Computed values

Ta2Fe3Ge (10-12) (No. 194) was studied in r2SCAN, where its γ_surf equals 2.78 J/m².
SmCrS3 (001) (No. 62) was studied in r²SCAN+rVV10, where its γ_surf equals 0.98 J/m².
Within r²SCAN+rVV10, the (010) surface of AgAlSeS (Cc) is found to have a γ_surf of 0.60 J/m².
C40 TaSi2 (10-10) (No. 181) was studied in r²SCAN+rVV10, where its γ_surf equals 2.67 J/m².
The (011) surface of ZrMnFe (Amm2) was studied in r2SCAN, where its γ_surf equals 2.12 J/m².
Within r2SCAN, the (11-20) surface of BaSrBiSbO6 (R3) is found to have a γ_surf of 0.71 J/m².
Within r2SCAN, Pt2Si3 (20-21) (No. 194) is found to have a γ_surf of 1.22 J/m².
Within r2SCAN, Ti3Co4Cu (0001) (No. 166) is found to have a γ_surf of 2.61 J/m².
Within r2SCAN, Ag2CdSiSe3S (11-2) (No. 8) is found to have a γ_surf of 0.36 J/m².
Within r2SCAN, the (10-11) surface of SrLa4Si3O13 (P63) is found to have a γ_surf of 1.20 J/m².
Within r2SCAN, HgCrO4 (011) (No. 63) (spin polarization neglected) is found to have a γ_surf of 0.29 J/m².
Within r2SCAN, the (111) surface of Sc2MnH6 (Fm-3m) is found to have a γ_surf of 1.03 J/m².
Within r2SCAN, Ag2CO3 (11-1) (No. 11) is found to have a γ_surf of 0.33 J/m².
Within r2SCAN, Sc3In5O12 (110) (No. 230) is found to have a γ_surf of 0.71 J/m².
Within r²SCAN+rVV10, rock-salt BaPo (100) is found to have a γ_surf of 0.36 J/m².
Within r²SCAN+rVV10, the (110) surface of CuBS2 (I-42d) is found to have a γ_surf of 0.56 J/m².
Within r2SCAN, HfFeAl (011) (No. 38) is found to have a γ_surf of 2.21 J/m².
Within r²SCAN+rVV10, Sr14Nb6O29 (10-1) (No. 1) (remark: perhaps lowered by a distortion) is found to have a γ_surf of 1.03 J/m².
Within r2SCAN, CrUO4 (101) (No. 60) is found to have a γ_surf of 1.31 J/m².
Ti5VC3 (11-1) (No. 12) was studied in r2SCAN, where its γ_surf equals 2.85 J/m².
The (103) surface of Ag2MgGeTe4 (I-4) was studied in r2SCAN, where its γ_surf equals 0.36 J/m².
The (30-31) surface of CaCu5-type SrCu5 (P6/mmm) was studied in r²SCAN+rVV10, where its γ_surf equals 1.35 J/m².
Cu3Ga3Te4Se2 (501) (No. 5) was studied in r²SCAN+rVV10, where its γ_surf equals 0.53 J/m².
Within r2SCAN, AuSn5As4 (110) (No. 139) is found to have a γ_surf of 0.39 J/m².